Calculated properties

| Compound | Symmetry | Theory | Electron effective mass m* [m_e] |
|---|---|---|---|
| ScSb3Se4Te2 | Cm | rVV10 | 0.25 |